DFT results

## Ba4GeSeTe4 (R3m)
PW91 results
effective mass of electrons: 0.35 m₀

## cubic Pd-Mn compound Pd₃Mn (Pm-3m), lattice parameters set to Ni₃Mn values
DFT (PBEsol) results
average DOS within approximately ±0.2 eV of the Fermi level: 0.970 states/eV per atom
spin polarisation in the vicinity of the Fermi level: 41.99 %
largest local magnetic moment (spin contribution): 3.343 Bohr magnetons
measured: unstrained Pd3Mn (long-period Cu3Au-type superlattice, I4/mmm): ordered moment 4.1 μB (powder, for Mn, neutron diffraction)

## trigonal SnSi₅C₆ (P3m1), 4.5 GPa
PW91 results
effective mass of electrons: 0.42 m₀

## tetragonal YBiO₂Te (I4mm)
DFT (r2SCAN) results
mean atomic volume: 19.7 Å³ per atom

## monoclinic SnSi₃C₂Ge₂ (Cm), -2% strain applied along the [001] axis
GFN1-xTB (tight binding) results
mean atomic volume: 16.8 Å³ per atom

## monoclinic NiHgAs₂O₇ (C2/c)
PBE+U results
heat of formation: -1.40 eV atom⁻¹

## cubic Li-Mg-Pb compound Li₂MgPb (Fm-3m), lattice parameters set to Li₂CdPb values
MACE-MPA-0 (machine-learned potential) results
bulk modulus B0: 23 GPa

## MgSiO3 (C2/m)
MACE-MPA-0 (machine-learned potential) results
G_Hill: 80.43 GPa
VRH Young's modulus: 198.3 GPa
Poisson's ratio from the Hill-averaged bulk and shear moduli: 0.233
longitudinal sound velocity vl (polycrystalline): 8.495 km/s
transverse sound velocity vt of the polycrystalline aggregate: 5.014 km/s
Debye temperature (elastic): 757.2 K
measured: MgSiO3 (Ca-poor pyroxene): shear modulus 76 GPa; MgSiO3 (enstatite, Pbca): Debye temperature 734 K (298 K, from elastic constants); MgSiO3 (orthorhombic): Poisson's ratio 0.216 (single crystal, 298 K, Hill average from single-crystal elastic constants, Brillouin scattering); MgSiO3 (perovskite, Pnma): longitudinal speed of sound 10.93 km/s (isotropic aggregate value), transverse speed of sound 6.69 km/s (298 K); MgSiO3 (phase not stated): Young's modulus 90 GPa (ceramic)

## NaLiFe2As2 (P4mm)
WC results
average DOS within approximately ±0.2 eV of the Fermi level: 0.560 states/eV per atom

## tetragonal Sc-Hf-Al compound ScHf₃Al₁₂ (P4mm), -3% strain applied along the [001] axis
DFT (PBE) results
average DOS within approximately ±0.4 eV of the Fermi level: 0.309 states/eV per atom
strain energy Es: 8.871 meV atom⁻¹
stress along the uniaxial loading direction (positive for tension): -5.628 GPa

## hexagonal SnPt, -2% strain applied along the [11-20] axis
DFT (r2SCAN) results
remark: doubtful: it includes the strain energy of another functional's geometry
strain energy Es: -0.020 meV atom⁻¹

## YTiFe11C (Imm2)
DFT (PBE) results
heat of formation: -0.10 eV atom⁻¹

## trigonal SiC (carborundum) (P3m1)
DFT (PBEsol) results
bulk modulus B0: 222 GPa
measured: SiC (phase not stated): bulk modulus 226.5 GPa (ceramic, hot-pressed with AlN sintering aid, ultrasonic)

## cubic Ta-Ru compound TaRu₂ (Fd-3m)
DFT (PBE) results
average DOS within approximately ±0.2 eV of the Fermi level: 1.189 states/eV per atom

## rhombohedral lanthanum yttrium nitride LaY₄N₅ (R-3m)
DFT (PBE) results
C33: 305.3 GPa
C44: 104.0 GPa

## tetragonal lead titanium tin oxide Pb₂TiSnO₆ (P4/mmm)
SevenNet-l3i5 (machine-learned potential) results
G_Hill: 80.81 GPa
VRH Young's modulus: 206.7 GPa
C11: 269.2 GPa
C12: 106.1 GPa
C13: 98.69 GPa
C33: 258.1 GPa